1. AlCl3* dissociation into AlCl2* and Cl* on Al-terminated Al3Ta(110) with 5.7 preadsorbed I atoms per nm², 1.4 nm² cell: rev-vdW-DF2 Al-Cl bond length in the transition state (breaking bond) 2.95 Å, transition-state imaginary-mode wavenumber with immobile slab atoms, sign dropped 56 cm^-1, net Bader charge of the adsorbate at the transition state -0.19 e, zero-point energy correction to the forward activation energy -0.01 eV
2. the reaction AlCl* + H* → Al* + HCl* on Al/Cu-terminated θ-CuAl2(101): rev-vdW-DF2 Al-Cl bond length in the transition state (breaking bond) 2.66 Å, chlorine-hydrogen distance in the activated complex (bond being formed) 1.51 Å, transition-state imaginary-mode wavenumber with immobile slab atoms, sign dropped 446 cm^-1, net Bader charge of the adsorbate at the transition state 0.14 e, zero-point energy correction to the forward activation energy -0.10 eV